interstitial N at the coincidence interface of tetragonal WSi2(110) with N-terminated TiN(111), one impurity atom per 0.71 nm², near-coincidence match of 4:9 surface cells, in-plane rotation 0.2°, misfit accommodated by straining TiN 1.2% and 0.4%
functional: DFT-r2SCAN
remark: not checked against measurements; an idealized interface, with no sites tried inside the TiN; the fracture surfaces are metastable
free-surface segregation energy from an interstitial site in bulk WSi2 (negative if bound), solute on the WSi2 fracture surface: -4.22 eV